Computed values

With optB86b-vdW, we obtain for Cu7Zn in Fm-3m a D(E) averaged from about 0.4 eV below to about 0.4 eV above E_F of 0.287 states/eV per atom.

Calculations on Y2IrSi2 in P4/mbm, #127 with GGA-PBEsol yield a formation energy per atom of -1.01 eV/atom.

With HSE12s, we obtain for the (11-20) surface of CaMg5P4 in P-3m1 (4.2 Å film) a computed minimum vertical band gap of 2.006 eV.

Calculations on In substituting for Hf in Hf3Zn3N in Fd-3m, #227 (1 in 12) with rev-vdW-DF2 yield a D(E) averaged from about 0.4 eV below to about 0.4 eV above E_F of 0.534 states/eV per atom.

With r2SCAN meta-GGA, we obtain for Zr substituting for Ti (12-fold site) in Ti4Ga2AlGe5 in C2, #5 (1 in 16) a D(E) averaged from about 0.4 eV below to about 0.4 eV above E_F of 0.419 states/eV per atom.

With HSE06 hybrid DFT, we obtain for Bi substituting for Cu in Cu3Au-type PdCu3 (1 in 24) (remark: doubtful: it includes the strain energy of another functional's geometry) a ΔE_sub of -0.12 eV.

With r2SCAN meta-GGA, we obtain for the (001) surface plane of Sc6Ru5Ge in Immm, #71 (20.2 Å film) a nearest-neighbor distance averaged over all atoms of 2.736 Å, an extent of the slab's atomic coordinates along the surface normal of 18.24 Å and a min. internuclear distance of 2.658 Å.

With GGA-PBEsol, we obtain for F substituting for O in CaMn7O12 in Im-3, #204 (8.33% F) (remark: not the ground state) a D(E) averaged from about 0.4 eV below to about 0.4 eV above E_F of 0.430 states/eV per atom, a spin polarisation near the Fermi level of -18.28 %, a net spin magnetisation per cell of 27.45 Bohr magnetons and a maximum site-projected spin moment of 3.450 Bohr magnetons.